Calculated properties

At the r2SCAN+rVV10 level, Nb2NiSe4 (0001) in P-3m1, trigonal shows a WF of 5.55 eV. At the r2SCAN+U level, Li2CoW2O8 in P-1, triclinic shows an energy to create one oxygen vacancy on a crystal facet of 4.51 eV. According to r²SCAN, Ba2PrGaS5 (211) in Ima2, orthorhombic has a surface energy σ of 0.60 J m-2. According to r²SCAN, MgTiAu2 (110) in Fm-3m, cubic (remark: on (110), C next to Ti, H to Au and Ti) has an energy barrier for dissociating gaseous CH4 on the surface (r²SCAN) of 0.584 eV, a r2SCAN E_act for CH4_ads dissociation of 0.81 eV and a r2SCAN transition-state energy for CH4 dissociation of 0.58 eV. Experimentally, CaGeO3 (perovskite, Pnma) has a shear modulus of 109 GPa (isotropic aggregate value). At the r²SCAN level, tetragonal garnet CaGeO3 shows a rigidity modulus of 67 GPa and an E-modulus of 172 GPa. At the HSE06 level, MgCdGe2P4 in I-4, tetragonal shows a calculated minimum vertical gap between the valence and conduction bands of 2.18 eV and a calculated E_g (with SOC) of 2.17 eV. At the r²SCAN level, Ti2Nb3Mo4 (109) in I4/mmm, tetragonal shows a surface energy σ of 2.40 J m-2. At the r²SCAN level, Fe4Ni15As (001) in P4/mmm, tetragonal shows a H2O adsorption energy using the regularized-restored SCAN (r²SCAN) functional of -0.72 eV.